Computed values

With a mean-field microkinetic model on rev-vdW-DF2 (worse than guessing on published processes), we obtain for Ir thermal ALD on Ir(111) with Ir(Me-amd)(CO)2 precursor and H2O co-reactant (doses: 10 Pa for 2 s then 100 Pa for 10 s, with 5 s purges, Me-amd: N,N'-dimethylacetamidinate) (remark: this model missed its lab check; the model has no sink for the precursor's carbon, so any that stays limits growth; by-products leave only because the model's crowding weakens their binding; self-limited growth; growth that counts as self-limited may still rise with the dose) a net growth per cycle (GPC) of Ir at 300 °C of 21 atoms/nm².

With a mean-field microkinetic model on rev-vdW-DF2 (worse than guessing on published processes), we obtain for thermally activated ALD of IrSi using Ir(C5H5)(C2H4)2/SiH3Cl cycles on IrSi(011) terminated by silicon (cell edges b < a < c) (doses: 10 Pa for 2 s then 100 Pa for 10 s, with 5 s purges) (remark: this model missed its lab check; growth from the precursor alone may be false; the model has no sink for the precursor's carbon, so any that stays limits growth; some by-products' volatility is assumed; self-limited growth, off the film's composition) a net growth per cycle (GPC) of Ir at 400 °C of 5.3 atoms/nm² and a net growth per cycle (GPC) of Si at 400 °C of 8.8 atoms/nm².